DFT results

rhombohedral Sr-Au compound SrAu₃ (R3̄m, no. 166) by r2SCAN -> unit cell dimension a 4.697 Å, unit-cell edge length c 15.14 Å, mass per unit volume 11.69 g/cm^3, average nearest-neighbor distance ⟨d_NN⟩ 2.884 Å, minimum interatomic distance 2.788 Å